First-principles data

Cu(iPr-amd) adsorbed on Al/Cu-terminated θ-CuAl2(101) (iPr-amd: N,N'-diisopropylacetamidinate) was studied in rev-vdW-DF2, where its longest C-N bond length within the adsorbate equals 1.51 Å.
Ni(CH3CH(CH3)NCHCHNC(CH3)CH3) adsorbed on Ni/Si-terminated NiSi(010) (axes b < a < c) was studied in rev-vdW-DF2, where its longest C-N bond length within the adsorbate equals 1.50 Å and its Ni-N bond length within the adsorbate equals 2.02 Å.